{"compound": "Ga2Hf6Ni", "space_group": "P-62m, no. 189", "method": "PBEsol + spin-orbit coupling", "intrinsic resistivity at 300 K [uOhm cm]": 86.0}
{"compound": "Cu2Ta4O11", "space_group": "C2/c", "method": "hybrid DFT (HSE06)", "ε∞": 5.05, "real part of the refractive index": 2.25, "Δn": 0.089, "optical reflectivity at photon energies below Eg": 0.148, "αel [Å³ per formula unit]": 28.6}
{"compound": "BiMg2O2(PO4)", "space_group": "Cmcm", "system": "electrons", "method": "r²SCAN + spin-orbit coupling", "thermopower S with 1e+18 carriers/cm³ at 900 K [uV/K]": -702, "thermopower S with 1e+19 carriers/cm³ at 900 K [uV/K]": -504, "thermopower S with 1e+20 carriers/cm³ at 900 K [uV/K]": -306, "thermopower S with 1e+21 carriers/cm³ at 900 K [uV/K]": -108}
{"compound": "ZrMoO4", "space_group": "I41/amd", "method": "r²SCAN+U", "μ0M [T]": 0.37}
{"compound": "O6Pt2Sr", "space_group": "P-31m, no. 162", "method": "DFT (r2SCAN)", "first moment of the normalized strontium partial phonon density of states [cm^-1]": 118, "first moment of the normalized platinum partial phonon density of states [cm^-1]": 193, "first moment of the normalized oxygen partial phonon density of states [cm^-1]": 448}
{"compound": "La5GaTe8", "space_group": "I-4", "method": "r²SCAN+rVV10 and r²SCAN", "remark": "signs depend on the cell's orientation", "piezoelectric strain coefficient d14 [pC/N]": -17.4, "piezoelectric strain coefficient d15 [pC/N]": -21.2, "piezoelectric strain coefficient d31 [pC/N]": -3.5, "piezoelectric strain coefficient d36 [pC/N]": -20.4}
{"compound": "CrN2", "space_group": "P-6m2", "system": "holes", "method": "HSE06 + spin-orbit coupling", "thermopower S with 1e+18 carriers/cm³ at 300 K [uV/K]": 395, "thermopower S with 1e+19 carriers/cm³ at 300 K [uV/K]": 209, "thermopower S with 1e+20 carriers/cm³ at 300 K [uV/K]": 89, "thermopower S with 1e+21 carriers/cm³ at 300 K [uV/K]": 27}
{"compound": "AgF6V", "space_group": "P42/mcm, no. 132", "system": "electron carriers", "method": "r²SCAN + spin-orbit coupling", "remark": "The undoped crystal's own electrons and holes change the coefficient by 10 μV/K or more up to 10¹⁹ per cm³ at 900 K, and the second set's often at heavier doping and lower temperature too. Those values, of which some even have their sign reversed, hang on the gap, and on giving electrons and holes the same relaxation time. r2SCAN usually makes a gap too narrow. HSE06 gives these bands a gap of 2.40 eV; The electrons are so heavy that they may hop rather than move in bands, which the calculation assumes", "thermopower S with 1e+18 carriers/cm³ at 900 K [uV/K]": 472, "thermopower S with 1e+19 carriers/cm³ at 900 K [uV/K]": -288, "thermopower S with 1e+20 carriers/cm³ at 900 K [uV/K]": -519, "thermopower S with 1e+21 carriers/cm³ at 900 K [uV/K]": -326}
{"compound": "BaN", "space_group": "C2/m, no. 12", "method": "hybrid DFT (HSE06)", "ε∞": 7.16, "real part of the refractive index": 2.68, "Δn": 0.374, "optical reflectivity at photon energies below Eg": 0.208, "αel [Å³ per formula unit]": 7.70}
{"compound": "O5V2", "space_group": "C2/m, no. 12", "system": "600 K", "method": "r²SCAN+rVV10", "lattice thermal conductivity κL [W/mK]": 3.9, "κ_lat without phonon-isotope scattering [W/mK]": 3.9, "lattice contribution to the thermal conductivity with 100 nm grains [W/mK]": 3.3, "lattice component of thermal diffusivity [mm²/s]": 1.3, "isochoric heat capacity per unit volume [MJ/(m³ K)]": 3.00, "heat-capacity-weighted anharmonic phonon linewidth as a percentage of frequency": 5.7}
{"compound": "cubic O3Y2", "system": "inner-shell 3d5/2 electrons of Y atoms", "method": "hybrid DFT (HSE06)", "core-level binding energy referenced to the VBM [eV]": 152.83}
{"compound": "CuFeCr4S8", "space_group": "F-43m", "system": "at 300 K", "method": "DFT (r2SCAN)", "phonon frequency below which 50% of the heat is carried for a grain size of 100 nm [cm^-1]": 81, "phonon frequency below which 90% of the heat is carried for a grain size of 100 nm [cm^-1]": 174}
{"compound": "SeZn", "space_group": "Fm-3m, no. 225", "method": "DFT (r2SCAN)", "formation energy per atom [eV atom⁻¹]": -0.53, "experiment": "SeZn (F-43m): formation enthalpy = -163 kJ/mol (298 K)"}
{"compound": "Ag2S2Sr", "space_group": "P-3m1, no. 164", "system": "positive charge carriers (holes)", "method": "HSE06 + spin-orbit coupling", "thermopower S with 1e+18 carriers/cm³ at 300 K [uV/K]": 591, "thermopower S with 1e+19 carriers/cm³ at 300 K [uV/K]": 396, "thermopower S with 1e+20 carriers/cm³ at 300 K [uV/K]": 221, "thermopower S with 1e+21 carriers/cm³ at 300 K [uV/K]": 83}
{"compound": "CaPZn", "space_group": "C2/m, no. 12", "method": "DFT (r2SCAN)", "hole polaron coupling constant α": 0.88, "Fröhlich coupling constant αe": 0.67}
{"compound": "AgOSeY", "space_group": "P4/nmm, no. 129", "method": "DFT (r2SCAN)", "theoretical minimum direct band gap [eV]": 1.54}